Computed values

We ran HSE06 ΔSCF on r2SCAN+rVV10 geometries on an O atom (bonded to C; O-C 1.14 Å; one of 2 alike) of intact adsorbed dicobalt hexacarbonyl tert-butylacetylene on clean β-Si3N4(0001) surface (adsorbed at an areal density of 0.67/nm²) (remark: its lab check passed, but had no case like this; the surface is metastable, as it has a lower form; partly dissociated, with a bond stretched by over 18%; at best metastable, as a reacted form is lower; a bond of the surface opens; less sure, as electrons probably drifted into a level that the hole pulls down) and found that its BE(O 1s) relative to E_vac of the surface prior to adsorption (single-line experimental calibration) is 539.16 eV.
When the band of the rock of CH3 bonded to In (the lower in wavenumber of 2 such; 2 modes per cell) at the reacting site after the step O-H* + InMe3 → O-InMe2* + CH4 on hydroxylated (-111) face of monoclinic-phase HfO2 with singly coordinated OH at 2.3 nm⁻² and bridging OH at 2.3 nm⁻² (1.3 nm² per periodic cell) is calculated with r2SCAN+rVV10 (remark: such values missed their lab check in r2SCAN+rVV10; noisy force constants; the product may have lower forms), the minimum harmonic wavenumber among the band's modes is 657 cm^-1 and the max. harmonic freq. in the band is 670 cm^-1.
We ran r2SCAN+rVV10 on PH3 on clean Re(0001) (adsorbed without dissociation, 0.95/nm²) (remark: at best metastable, as a reacted form is lower in r2SCAN+rVV10) and found that its shortest adsorbate–surface P–Re distance is 2.39 Å and its largest Δr(P–H) upon adsorption is -0.004 Å.
When SiF2I2* → SiFI2* + F* on Si-terminated HfSi(210) (b < c < a) is calculated with harmonic transition-state theory on rev-vdW-DF2 (remark: this method missed its lab check on barriers; an adsorbate has partly split; it probably has a faster way to split), the log10(kf/s⁻¹) at 200 °C is 3.7, the log10(kf/s⁻¹) at 300 °C is 5.4 and the log10(kf/s⁻¹) at 400 °C is 6.5.
We ran r2SCAN+rVV10 on the reaction O-Fe(iPr-amd)* + H2S → O-Fe(SH)* + HiPr-amd (co-reactant's ligand exchange; following O-H* + Fe(iPr-amd)2 → O-Fe(iPr-amd)* + HiPr-amd; the grafted Fe is bonded to one O and one OH of the surface; iPr-amd = N,N'-diisopropylacetamidinato) on OH-terminated α-cristobalite SiO2(101), 4.9 single SiOH/nm² (in-plane supercell area 1.63 nm²) (remark: this method missed its lab check on barriers) and found that its energy barrier measured from the adsorbed state is 0.24 eV, its ETS relative to separated reactants is -0.41 eV, its barrier for the back reaction of the adsorbed products is 1.20 eV and its overall barrier height, largest energy difference between any state and a later, higher one, counting desorption is 1.88 eV.
When penetration of atomic nitrogen into the aluminum-terminated (110) surface of Al3Ti (weakest-bound N_ads of 4 per cell (5.7 atoms nm⁻²), starting in the first 2.15 Å below the surface and ending 2.15–5 Å below it, both at minimum-energy sites, coadsorbates staying on the surface) is calculated with r2SCAN+rVV10 + harmonic transition-state theory on rescaled rev-vdW-DF2 geometries and vibrations (remark: not checked against measurements; a lower route may have been missed), the lg(k/s⁻¹) at 200 °C is -0.3, the lg(k/s⁻¹) at 300 °C is 2.0 and the lg(k/s⁻¹) at 400 °C is 3.7.
When Ru(EtCp)2 adsorbed on GaN(0001), with OH on three in four of the top Ga atoms and H2O on the rest (adsorbed without dissociation, 0.95/nm²) is calculated with r2SCAN+rVV10 (remark: the slab has an unscreened polarization field; the surface is metastable, as it has a lower form), the Bader charge on the adsorbate (net, positive for electron loss) is 0.01 e and the shift in the local vacuum level above the surface upon adsorption is -0.14 eV.
When substitutional cadmium on the titanium site (Cd_Ti) in tetragonal strontium titanium oxide (overall spin moment 0 μB when the defect charge is 0, 1 μB when it is -1) is calculated with HISS (remark: one charge is never the lowest (negative U); one vibration describes it poorly; depends on the cell's size; may include a distortion of the host itself; such values missed their lab check), the effective vibrational energy ħΩ of the charge 0 state along the 0/-1 configuration coordinate is 56 meV and the effective vibrational energy ħΩ of the charge -1 state along the 0/-1 configuration coordinate is 26 meV.
We ran harmonic transition-state theory on r2SCAN+rVV10//rev-vdW-DF2 on loss of one H atom from adsorbed H2O to the surface, forming OH* and H*, on Al-terminated Ni2Al3(10-11) (remark: the same calculation in rev-vdW-DF2 missed its lab check on barriers) and found that its log10(kf/s⁻¹) at 200 °C is 10.1, its log10(kf/s⁻¹) at 300 °C is 10.5, its log10(kf/s⁻¹) at 400 °C is 10.7, its log10 of the reverse rate coefficient in s⁻¹ per surface site at 300 °C, for unit coverages of the reacting species is -3.5 and its base-10 logarithm of the reactive sticking coefficient at 300 °C is 0.0.
When the reaction AlCpI* → AlI* + (Cp)* on Al/Rh-terminated RhAl(110) is calculated with harmonic transition-state theory on RPBE//rev-vdW-DF2 (remark: an adsorbate's ring lies on the surface, and has nearly left its metal), the log10(kf/s⁻¹) at 200 °C is 11.3, the log10(kf/s⁻¹) at 300 °C is 11.7 and the log10(kf/s⁻¹) at 400 °C is 12.0.
We ran PW6B95-D3(BJ)//ωB97X-D3(BJ) on the gas-phase silylation YCp3 + SiH4 → Y(SiH3)Cp2 + CpH (remark: not checked against measurements) and found that its enthalpy of reaction at 298 K is 175.7 kJ mol⁻¹.
When substitutional osmium on the aluminum site (Os_Al) in Mo3Al (Pm-3n) (rich limits from the elemental reference phases or the onset of spontaneous vacancy formation, neglecting secondary compound phases) is calculated with optB86b-vdW on r2SCAN geometries (remark: not checked against measurements), the heat of solution of bulk osmium at the Mo-rich limit is 0.59 eV and the heat of solution of bulk osmium at the Al-rich limit is 1.50 eV.
We ran CCSD(T)//ωB97X-D3(BJ) on the polar dissociation of an isolated Mo(CO)3(NH3) molecule to Mo(CO)2(NH3)⁻ and CO⁺ by electron impact (remark: not checked against measurements) and found that its thermochemical threshold at 0 K is 15.70 eV.
We ran DD-PBE0 on HSE06 geometries on the titanium-aluminum pair (Ti_Hf–Al_Hf) in hafnium zirconate (HfZrO4) (Pc) (polar orthorhombic phase, Hf and Zr in alternate (001) planes, charge 0, spin 1/2, about C1 symmetry, nucleus: Ti with 7 O at 1.84 to 2.71 Å, part of the defect, 2.71 Å from the atom with the most spin) (remark: not checked against measurements; a lower, rearranged state exists) and found that its ⁴⁷Ti QCC is 46.9 MHz.
When polar orthorhombic Hf0.5Zr0.5O2 (space group 29) with cation-site Sr at 3.12% and compensating O vacancies on 1.56% of the O sublattice ((111) film, biaxial strain ε = -1%, one quasi-random cation arrangement in a Zr16Hf15SrO63 cell) is calculated with r2SCAN+rVV10, the mean atomic charge of O from Bader analysis is -1.35 e.
When the N knock-on in disilicon dinitride oxide (Si2N2O) (sinoite structure with c < b < a, coordination 3 Si, 200-atom supercell at 0 K, recoil ≈3° away from [010], 26° from the nearest bond vector, path missing the N atom 2.8 Å ahead by 0.6 Å) is calculated with r2SCAN molecular dynamics (remark: this method missed its lab check in oxides; from the kinematics of one head-on collision with a free atom), the minimum hydrogen ion kinetic energy to reach the recoil threshold for any stable defect is 104 eV, the minimum helium ion kinetic energy to reach the recoil threshold for any stable defect is 37.6 eV, the minimum boron ion kinetic energy to reach the recoil threshold for any stable defect is 26.4 eV, the minimum fluorine ion kinetic energy to reach the recoil threshold for any stable defect is 26.6 eV, the minimum argon ion kinetic energy to reach the recoil threshold for any stable defect is 33.8 eV and the minimum arsenic ion kinetic energy to reach the recoil threshold for any stable defect is 49.0 eV.
When aluminium nitride (AlN) (F-43m) (under (111)[-1-12] shear, all other stress components relaxed) is calculated with HSE06 on r2SCAN geometries (remark: past the first instability in r2SCAN; on a coarse k-mesh that may miss the band edges), the energy gap Eg at the strain of maximum r2SCAN stress is 2.95 eV.
When Mg_6 adsorbed on pristine rutile TiO2(110) (lowest-lying isomer found, unreacted with the support) is calculated with DFT-PBEsol (remark: the same calculation in r2SCAN+rVV10 missed its lab check; a larger cell may hold a lower, longer shape; rests on an intact structure that is metastable against reacting with the surface; depends on the slab's thickness), the binding energy per atom relative to isolated adatoms (positive = bound) is -0.37 eV, the reaction energy for cluster(N) → cluster(N−1) + isolated adatom, all adsorbed is -0.84 eV, the E_form per atom (vs. bulk metal) is -0.25 eV, the per-atom atomization energy of the supported cluster, to free atoms and the bare surface is 1.97 eV, the fragmentation energy into adsorbed clusters of 4 and 2 atoms is -1.45 eV and the fragmentation energy into adsorbed clusters of 3 and 3 atoms is -1.42 eV.
We ran LAK on r2SCAN geometries on an O atom (bonded to 1 Ga and 2 Zn; 2.89 Å from the defect) at an O vacancy (charge +2; the missing O was bonded to 2 Ga and 1 Zn; nearest metals Zn at 2.6 Å, Ga at 2.9 Å, Ga at 3.0 Å, Zn at 3.1 Å and Zn at 3.2 Å) in In-Ga-Zn oxide (amorphous, 1:1:2 metal atomic ratio) (remark: such values missed their lab check; a learned potential made the glass; includes a lasting rearrangement of the glass; the sign means little, as η is near 1) and found that its ¹⁷O NMR quadrupolar coupling parameter C_Q is 4.88 MHz.
When a C atom (bonded to 3 H and C; C-C 1.51 Å; one of 3 alike) of intact adsorbed Hf(OEt)4 on bare Mo(110) surface (adsorbed at an areal density of 0.65/nm²) is calculated with r2SCAN on r2SCAN+rVV10 geometries (remark: a charge-transfer final state, so the main line may lie higher), the net Bader charge of the core-ionized carbon atom, core-hole charge included is -1.09 e and the extra electrons in the adsorbate's Bader volumes with the core hole relative to the ground state (overestimate of charge transfer) is 0.49.
When the reaction Ru(cyclo[C(CH(CH2)(CH3))CHCHC(CH3)CHCH])(chd)* → Ru(chd)* + cyclo[C(CH(CH2)(CH3))CHCHC(CH3)CHCH]* on Ru(10-15) (chd: 1,3-cyclohexadiene) is calculated with harmonic transition-state theory on r2SCAN+rVV10//rev-vdW-DF2 (remark: the same calculation in rev-vdW-DF2 missed its lab check on barriers; an adsorbate's ring lies on the surface, and has nearly left its metal; the barrier may be too low, as DFT didn't follow the whole path), the log10(kf/s⁻¹) at 200 °C is 11.7, the log10(kf/s⁻¹) at 300 °C is 11.9 and the log10(kf/s⁻¹) at 400 °C is 12.1.
When a Zr atom (in a molecule with no bond to the surface; bonded to 3 N and 5 C) of intact adsorbed ZrCp(NMe2)3 on hydroxylated α-Al2O3(0001) termination with 15.3 μ-OH/nm² (adsorbed at an areal density of 0.73/nm²) is calculated with r2SCAN ΔSCF on r2SCAN+rVV10 geometries (remark: its lab check passed, but had no case like this; its calibration, in a metal, may not carry over; less sure for a transition metal in a compound), the BE(Zr 3d5/2) relative to E_vac of the surface prior to adsorption (single-line experimental calibration) is 184.60 eV.
When B on C's site next to a vacancy of C in C (Fd-3m) (net spin 0 μB at charge +1 and 1 μB at charge 0) is calculated with HSE06 + one-dimensional multiphonon theory (remark: other routes probably dominate; such values missed their lab check badly, and real capture can be far faster), the direct multiphonon-emission cross section for valence-band hole capture at 300 K, q = 0 is 1.4e-19 cm², the direct multiphonon-emission cross section for valence-band hole capture at 150 K, q = 0 is 1.6e-19 cm², the direct multiphonon-emission cross section for valence-band hole capture at 450 K, q = 0 is 1.9e-19 cm², the direct multiphonon hole capture coefficient at 300 K for the defect in charge state 0 is 2.1e-12 cm³/s and the Ea of the hole-capture cross-section σp(T) around 300 K (initial charge state q = 0) is 0.01 eV.
We ran HISS on H interstitial in an amorphous Ga-Zn mixed oxide (Ga:Zn = 1:1 by moles of metal) (model 5 (162 atoms/cell), Fermi level at EC, reservoir ½H2) (remark: a learned potential made the glass; the activation energy is too high, to judge by measurements) and found that its ΔEf(min) + ΔEm(long-range) for charge state +1 is 1.13 eV.